First-principles data

When hexagonal CaGaSn [P63/mmc] is calculated with HSE06 with spin–orbit coupling, the intrinsic conductivity per unit relaxation time (σ/τ) at T = 300 K is 65 ×10¹⁸ per Ω m s, the intrinsic conductivity per unit relaxation time (σ/τ) at T = 600 K is 67 ×10¹⁸ per Ω m s and the intrinsic conductivity per unit relaxation time (σ/τ) at T = 900 K is 69 ×10¹⁸ per Ω m s.
When monoclinic BaAgBiSe3 [P21/m] is calculated with r²SCAN with spin–orbit coupling (remark: The undoped crystal's own electrons and holes change the coefficient by 10 μV/K or more up to 10¹⁸ per cm³ at 600 K and up to 10¹⁹ at 900 K, and the second set's often at heavier doping and lower temperature too. Those values, of which some even have their sign reversed, hang on the gap, and on giving electrons and holes the same relaxation time. r2SCAN usually makes a gap too narrow. HSE06 gives these bands a gap of 1.00 eV), the σ/τ in the direction of maximum conductivity at zero doping and T = 600 K is 0.048 ×10¹⁸ per Ω m s, the σ/τ in the direction of maximum conductivity at zero doping and T = 900 K is 0.56 ×10¹⁸ per Ω m s, the undoped σ/τ along the second-best conducting axis at 600 K is 0.013 ×10¹⁸ per Ω m s, the undoped σ/τ along the second-best conducting axis at 900 K is 0.14 ×10¹⁸ per Ω m s, the intrinsic conductivity per relaxation time σ/τ at 600 K along the least conductive axis is 0.00052 ×10¹⁸ per Ω m s and the intrinsic conductivity per relaxation time σ/τ at 900 K along the least conductive axis is 0.0066 ×10¹⁸ per Ω m s.